Computed values

tetragonal B2 Ti2 V1 (#127) was studied in DFT-r2SCAN, where its electric field gradient Vzz at Ti equals -2.06 ×10²¹ V/m², its Ti-site field-gradient asymmetry parameter equals 0.80, its magnitude of the Ti quadrupole coupling constant equals 12.3 MHz, its maximum titanium nuclear quadrupole resonance (NQR) frequency equals 2.45 MHz, its electric field gradient Vzz at V equals 2.48 ×10²¹ V/m² and its V-site field-gradient asymmetry parameter equals 0.00.
Within DFT-r2SCAN, hexagonal Ga3 Rh2 Sr1 (#191) is found to have an electric field gradient Vzz at Sr of 15.1 ×10²¹ V/m², a Sr-site field-gradient asymmetry parameter of 0.00, a magnitude of the Sr quadrupole coupling constant of 112 MHz, a maximum strontium nuclear quadrupole resonance (NQR) frequency of 18.6 MHz, an electric field gradient Vzz at Rh of 6.35 ×10²¹ V/m² and a Rh-site field-gradient asymmetry parameter of 0.00.
monoclinic As2 Mn3 O8 (#14) was studied in r2SCAN+U, where its electric field gradient Vzz at As equals -1.79 ×10²¹ V/m², its As-site field-gradient asymmetry parameter equals 0.94, its magnitude of the As quadrupole coupling constant equals 13.5 MHz and its maximum arsenic nuclear quadrupole resonance (NQR) frequency equals 7.65 MHz.
Within DFT-r2SCAN, Ca2Pd4As3P (P-4m2) is found to have an electric field gradient Vzz at Ca of 0.12 ×10²¹ V/m², a Ca-site field-gradient asymmetry parameter of 0.21, a magnitude of the Ca quadrupole coupling constant of 0.119 MHz, a maximum calcium nuclear quadrupole resonance (NQR) frequency of 0.025 MHz, an electric field gradient Vzz at P of -3.90 ×10²¹ V/m² and a P-site field-gradient asymmetry parameter of 0.00.
Within DFT-r2SCAN, MnFe2 (I41/amd) is found to have an electric field gradient Vzz at Mn of -0.83 ×10²¹ V/m², a Mn-site field-gradient asymmetry parameter of 0.44, a magnitude of the Mn quadrupole coupling constant of 6.65 MHz and a maximum manganese nuclear quadrupole resonance (NQR) frequency of 1.93 MHz.
Within DFT-r2SCAN, tetragonal O1 Sc1 Y2 Zn1 (#123) is found to have an electric field gradient Vzz at Y of -1.55 ×10²¹ V/m², an Y-site field-gradient asymmetry parameter of 0.42, an electric field gradient Vzz at Sc of -3.82 ×10²¹ V/m², a Sc-site field-gradient asymmetry parameter of 0.00, a magnitude of the Sc quadrupole coupling constant of 20.3 MHz and a maximum scandium nuclear quadrupole resonance (NQR) frequency of 4.35 MHz.
Within DFT-r2SCAN, Cs2W2O7 (P21/c) is found to have an electric field gradient Vzz at Cs of 4.65 ×10²¹ V/m², a Cs-site field-gradient asymmetry parameter of 0.75, a magnitude of the Cs quadrupole coupling constant of 0.386 MHz, a maximum cesium nuclear quadrupole resonance (NQR) frequency of 0.078 MHz, an electric field gradient Vzz at W of 25.5 ×10²¹ V/m² and a W-site field-gradient asymmetry parameter of 0.35.
Within r2SCAN+rVV10, tetragonal Fr1 Mg1 P1 (#129) is found to have an electric field gradient Vzz at P of 0.36 ×10²¹ V/m² and a P-site field-gradient asymmetry parameter of 0.00.
orthorhombic Nb2 Ru1 Zr1 (#71) was studied in DFT-r2SCAN, where its electric field gradient Vzz at Zr equals -3.81 ×10²¹ V/m², its Zr-site field-gradient asymmetry parameter equals 0.88, its magnitude of the Zr quadrupole coupling constant equals 16.2 MHz, its maximum zirconium nuclear quadrupole resonance (NQR) frequency equals 4.38 MHz, its electric field gradient Vzz at Nb equals -3.29 ×10²¹ V/m² and its Nb-site field-gradient asymmetry parameter equals 0.06.
Within DFT-r2SCAN, tetragonal ordered Ba0.5Sr0.5AgSF (#99) is found to have an electric field gradient Vzz at Sr of 3.25 ×10²¹ V/m², a Sr-site field-gradient asymmetry parameter of 0.00, a magnitude of the Sr quadrupole coupling constant of 23.9 MHz, a maximum strontium nuclear quadrupole resonance (NQR) frequency of 3.99 MHz, an electric field gradient Vzz at F of -1.22 ×10²¹ V/m² and a F-site field-gradient asymmetry parameter of 0.09.
Within r2SCAN+U, SnVO4 (Cmmm) is found to have an electric field gradient Vzz at Sn of 5.61 ×10²¹ V/m², a Sn-site field-gradient asymmetry parameter of 0.67, an electric field gradient Vzz at V of 6.46 ×10²¹ V/m², a V-site field-gradient asymmetry parameter of 0.46, a magnitude of the V quadrupole coupling constant of 8.12 MHz and a maximum vanadium nuclear quadrupole resonance (NQR) frequency of 1.70 MHz.
monoclinic Al2 Ba3 Cu4 (#12) was studied in DFT-r2SCAN, where its electric field gradient Vzz at Al equals 2.20 ×10²¹ V/m², its Al-site field-gradient asymmetry parameter equals 0.49, its magnitude of the Al quadrupole coupling constant equals 7.79 MHz and its maximum aluminum nuclear quadrupole resonance (NQR) frequency equals 2.24 MHz.
Within DFT-r2SCAN, Sr2RhIrZn6 (R-3m) is found to have an electric field gradient Vzz at Zn of -13.3 ×10²¹ V/m², a Zn-site field-gradient asymmetry parameter of 0.04, a magnitude of the Zn quadrupole coupling constant of 39.3 MHz and a maximum zinc nuclear quadrupole resonance (NQR) frequency of 11.8 MHz.
rhombohedral Au4 Mg2 Sn1 Y1 (#166) was studied in DFT-r2SCAN, where its electric field gradient Vzz at Y equals -1.97 ×10²¹ V/m², its Y-site field-gradient asymmetry parameter equals 0.00, its electric field gradient Vzz at Mg equals 1.96 ×10²¹ V/m², its Mg-site field-gradient asymmetry parameter equals 0.00, its magnitude of the Mg quadrupole coupling constant equals 9.45 MHz and its maximum magnesium nuclear quadrupole resonance (NQR) frequency equals 2.84 MHz.
Within DFT-r2SCAN, orthorhombic Ru1 Se1 Te1 (#43) is found to have an electric field gradient Vzz at Ru of -6.79 ×10²¹ V/m², a Ru-site field-gradient asymmetry parameter of 0.58, a magnitude of the Ru quadrupole coupling constant of 75.6 MHz, a maximum ruthenium nuclear quadrupole resonance (NQR) frequency of 21.4 MHz, an electric field gradient Vzz at Te of 36.3 ×10²¹ V/m² and a Te-site field-gradient asymmetry parameter of 0.43.
Within r2SCAN+rVV10, orthorhombic Cu1 Mn1 Te3 Y1 (#63) is found to have an electric field gradient Vzz at Y of -1.08 ×10²¹ V/m², an Y-site field-gradient asymmetry parameter of 0.98, an electric field gradient Vzz at Cu of 1.02 ×10²¹ V/m², a Cu-site field-gradient asymmetry parameter of 0.88, a magnitude of the Cu quadrupole coupling constant of 5.42 MHz and a maximum copper nuclear quadrupole resonance (NQR) frequency of 3.04 MHz.